Calculated properties

Cs2Ba2Ca3H8S2 [I4/mmm] | r2SCAN | K0: 31 GPa